[PBE0-D3(BJ)/SMD//B3LYP-D4] hydrolysis of the Y–O bond in the Y2O3 cluster model Y(OH)2(H2O)-OY(OH)2(H2O) by H2O in aqueous solution, 3 further explicit waters, in pure water, hydrolysis (remark: this method missed its lab check; in ωB97M-V/SMD it lies below a neighboring minimum, so is no barrier from that side; includes the metal's uptake of water; the metal may hold too few waters; forms with a further bridge, which can be much lower, were left out): activation free energy ΔG‡ for breaking the Y-O bond at 25 °C (referenced to infinitely separated reactants) = -10.9 kJ mol⁻¹
[GGA-PBEsol] extra Si atom adsorbed on the terminating Si/Zr layer of CuAl2-type Zr2Si(101), ideal cut, lowest-energy termination (remark: not checked against measurements; this ideal face wouldn't be stable in equilibrium): effective formation energy, measured from the perfectly stoichiometric bulk crystal at 300 °C = -0.78 eV
[HSE06 at r²SCAN's lattice] diamond cubic Si (Fd-3m), As on Si's site next to interstitial C, charge +1, C1 symmetry, local vibrational mode: the highest of 2: harmonic frequency calculated in the 64-atom host supercell with one k-point = 995 cm^-1
[r²SCAN+rVV10] MeCHO adsorbed on amorphous Si3N4 with 4.3 NH2 and 4.3 NH per nm², coverage 0.86 per nm², intact (remark: not checked against measurements; one small patch, and a learned potential made the glass; the surface is metastable, as it has a lower form; at best metastable, as a reacted form is lower in r2SCAN+rVV10): adsorption energy, defined as E(adsorbate/surface) − E(surface) − E(free adsorbate) = -0.77 eV
[ωB97M-V without VV10//ωB97X-D3(BJ)] gaseous Ni(CO)3(thf), name: tricarbonyl(tetrahydrofuran)nickel: permanent dipole moment = 4.55 D
[HSE06 on r²SCAN geometries] dimolybdenum nitride (I41/amd, no. 141), vacancy-mediated migration of silicon, on Mo's site, paired with a vacancy of Mo (remark: not checked against measurements; the host's order may not be its lowest; the perfect host can distort, which makes this less sure; a hybrid on so coarse a k-mesh is unreliable in a metal; activation energies built on it missed their lab check): migration energy for three-dimensional diffusion = 2.32 eV, peak energy of the highest impurity–vacancy exchange step, measured from the most strongly bound impurity–vacancy pair = 2.32 eV
[ωB97X-D3(BJ)] gaseous CrOCl4, name: tetrachlorooxochromium: Hirshfeld partial charge on chromium = 0.56 e, Hirshfeld partial charge on oxygen = -0.17 e, minimum Hirshfeld atomic charge q(Cl) = -0.18 e, most positive Hirshfeld charge on a single Cl atom = -0.01 e
[HSE06 on r²SCAN geometries] amorphous In-Ga oxide (In:Ga = 1:1), O atom (bonded to 2 In and 1 Ga; 2.92 Å from the defect) at interstitial H (charge -1; as H on metal; nearest metals In at 1.8 Å, Ga at 2.3 Å, Ga at 2.9 Å, In at 3.0 Å and Ga at 3.2 Å) (remark: such values missed their lab check; a learned potential made the glass; usually not the lowest form at this charge): ¹⁷O quadrupole coupling C_Q (eQV_zz/h) = 5.15 MHz
[r²SCAN+rVV10] Er-doped, O-deficient tetragonal ZrO2 (P42/nmc) with Er on 6.25% of cation sites and compensating vacancies on 1.56% of O sites, clamped to the polar phase's (111) plane at -2% biaxial strain, in its own lowest orientation, one quasi-random Zr30Er2O63 cell (remark: not checked against measurements): shortest pseudocubic lattice parameter = 5.076 Å, intermediate axis length of the pseudocubic unit cell = 5.086 Å, long-axis lattice parameter of the pseudocubic cell = 5.191 Å
[r²SCAN+rVV10] chromium atom replacing sulfur in a free-standing 2H-WS2 monolayer: stable defect charge q (E_F = midgap) = 0.00 e
[r²SCAN+rVV10] wurtzite GaN doped with Ti (12.5% of cation sites), charge-compensated by cation vacancies (4.17% of cation sites), stress-free, one quasi-random Ga40Ti6N48 cell (remark: not checked against measurements): lattice parameter a = 3.196 Å, unit-cell edge c = 5.166 Å
[PBE0-D3(BJ)//ωB97X-D3(BJ)] the gas-phase dissociative ionization e⁻ + Mo(CO)(NH3) → Mo(CO)⁺ + NH3 + 2 e⁻ (remark: not checked against measurements): thermochemical reaction threshold ΔE(0 K) = 7.63 eV
[r²SCAN-D4//PBE0-D3(BJ)] gas-phase reaction cyclo[CH2CH2CH2CH2CH2CH2CHCH] → cyclo[CH2CH2CH2CH2CH2CHCHCH] + H (remark: not checked against measurements): ΔH_r(T = 298 K) = 319.9 kJ mol⁻¹
[RPBE] diffusion of the Co self-interstitial in bulk B20 CoSi (remark: the same calculation in r2SCAN missed its lab check; not relaxed in its magnetic state): activation barrier for migration = 1.22 eV
[r²SCAN] lithium niobate (R3c, no. 161), LiNbO3-type structure, in hydrostatic tension (remark: past the first instability in r2SCAN): lowest phonon frequency at 4.5% mean linear strain (small-supercell wavevectors, translational modes excluded, negative if imaginary) = 2.40 THz
[r²SCAN] near-interface O vacancy in Al2O3/Al0.25Ga0.75N(0001), 1.7 Å into the amorphous Al2O3 from interface 2, the N face, (000-1), of Al0.25Ga0.75N against Al2O3, at a site bonded to 3 Al (remark: one site in one model; the defect moves or rebonds away from this site; a lower structure may be missing; the same calculation in HSE06 missed its lab check): E_t − E_v (+2/0), Al0.25Ga0.75N = 1.93 eV
[r²SCAN] Ba-doped, O-deficient tetragonal Hf0.5Zr0.5O2 (P42/nmc) with Ba on 6.25% of cation sites and compensating vacancies on 3.12% of O sites, clamped to the polar phase's (111) plane at -2% biaxial strain, in its own lowest orientation, one quasi-random Hf15Zr15Ba2O62 cell (remark: not checked against measurements; the tetragonal cell is distorted, and is tetragonal only on average): ⟨ε_∞⟩ = 4.78
[PBE0-D3(BJ)] the gas-phase reaction BBr3 + NH3 → BBr2(NH2) + HBr (remark: not checked against measurements): 298 K reaction enthalpy = -64.1 kJ mol⁻¹, ΔS(298 K, 1 bar) for the reaction = -1 J/(mol K)
[HSE06 on r²SCAN geometries] a-In–Ga–Zn–O with cation ratio In:Ga:Zn = 3:1:2, In atom (bonded to 6 O at 2.15 to 2.28 Å), defect-free, quenched sample 4 (remark: such values missed their lab check, which had only other elements; a learned potential made the glass): ¹¹⁵In nuclear quadrupole coupling constant (C_Q) = 173 MHz
[r²SCAN] zirconium nitride (Fm-3m, no. 225), Sn_i defect (remark: not checked against measurements; it pushes an atom of N off its site): solution energy of Sn relative to bulk Sn = 12.28 eV
[HSE] monoclinic HfO2 (P21/c), As on O's site, on the O site with 3 Hf neighbours at a mean 2.08 Å, net spin 1 μB at charge +2 and 0 μB at charge +1, in a metastable form at charge +1 (remark: it has rearranged away from the named sites; one charge is never the lowest (negative U); the host also self-traps holes; such barriers missed their lab check, and real ones can be far lower): E_b,p (classical, CC diagram, q = +1 before capture) = 1.02 eV, Marcus-theory energy barrier to hole capture, initial charge +1 = 0.89 eV
[r²SCAN] wurtzite Al0.67Sc0.33N doped with Hf (12.5% of cation sites), charge-compensated by cation vacancies (4.17% of cation sites), stress-free, one quasi-random Al24Sc16Hf6N48 cell (remark: not checked against measurements): lattice parameter a = 3.387 Å, unit-cell edge c = 4.814 Å
[r²SCAN ΔSCF on r²SCAN+rVV10 geometries] bare (111)-oriented iridium surface, F atom (bonded to Ir of the surface; one of 3 alike) of reacted ClF3 (split into Cl (on Ir) and 3 × F (on Ir)), coverage 0.98 per nm² (remark: not checked against measurements; other products may be lower): F 1s XPS chemical shift (work function of the adsorbate-free surface added) from the average of the chemically distinct F atoms bonded to Cl in gas-phase ClF3 = -5.82 eV, initial-state part of the F 1s shift (relative to F bonded to Cl in gaseous ClF3, the mean over its unlike such atoms, after adding the adsorbate-free surface's work function) = -2.44 eV, final-state (screening) part of the F 1s shift (relative to F bonded to Cl in gaseous ClF3, the mean over its unlike such atoms, after adding the adsorbate-free surface's work function) = -3.38 eV
[HSE06 ΔSCF on r²SCAN geometries] a-In–Ga–Zn–O with cation ratio In:Ga:Zn = 2:2:1, In atom (neighbours O at 2.11, 2.15, 2.16, 2.18 and 2.18 Å; nearest metal Ga at 3.06 Å), defect-free, quenched sample 2 (remark: not checked against measurements; a learned potential made the glass): In 3d core-level shift (CLS) from the mean In binding energy in the pristine film = 0.38 eV
[ωB97X-D3(BJ)] gaseous Htfac⁻, doublet, anion of: trifluoroacetylacetone (enol): zero-point energy = 2.641 eV
[r²SCAN] alpha-alumina, Co_i defect, net spin 2 μB at charge +1 and 1 μB at charge 0 (remark: one charge is never the lowest (negative U); such values missed their lab check): relaxation energy in charge state +1, from the equilibrium geometry of charge state 0 = 2.65 eV, Huang–Rhys factor in charge state +1, starting from the geometry of charge state 0 = 72, accepting-mode phonon energy ħΩ for charge state +1, along the +1/0 configuration coordinate = 33 meV, accepting-mode phonon energy ħΩ for charge state 0, along the +1/0 configuration coordinate = 30 meV, luminescence band width at 0 K for capture of a hole by the defect with charge 0 = 0.70 eV
[PBE0-D3(BJ)/SMD//B3LYP-D4 with no outer waters] the aqueous conversion of [SbF2(OH)(H2O)2] (distorted square pyramidal, singlet) to [SbF2(OH)(H2O)] (seesaw, singlet), balanced by liquid water (remark: not checked against measurements): standard free energy change ΔG° at 25 °C = -10.5 kJ mol⁻¹
[ωB97M(2)//PBE0-D3(BJ)] the gas-phase reaction PH2Cl → PH + HCl (remark: not checked against measurements): 298 K reaction enthalpy = 218.0 kJ mol⁻¹
[GGA-PBEsol] Cu_2 on Mo(110)-(2×1)-O (0.5 ML, threefold hollow sites), lowest form found, unreacted with the surface (remark: the same calculation in r2SCAN+rVV10 missed its lab check; rests on an intact structure that is metastable against reacting with the surface): per-atom dissociation energy of the supported cluster into isolated adatoms = 0.20 eV, E_detach (one atom to an isolated adatom) = 0.39 eV, energy per atom relative to the bulk metal = 0.87 eV, per-atom atomization energy of the supported cluster, to free atoms and the bare surface = 3.21 eV
[ωB97M-V//ωB97X-D3(BJ)] gas-phase dissociative electron attachment e⁻ + MnMe(CO) → Mn(CO)⁻ + CH3 (remark: not checked against measurements; a structure keeps a stray imaginary mode; spin-contaminated): thermochemical reaction threshold ΔE(0 K) = 1.77 eV
[ωB97M-V//ωB97X-D3(BJ)] gas-phase dissociation ZnHMe⁺ → ZnMe⁺ + H (remark: not checked against measurements): dissociation energy at 0 K = 1.16 eV
[ωB97M-V//ωB97X-D3(BJ)] the gas-phase dissociative electron attachment e⁻ + Zn(NEtMe)2 → Zn(NEtMe) + NEtMe⁻ (remark: not checked against measurements): thermochemical reaction threshold ΔE(0 K) = 2.49 eV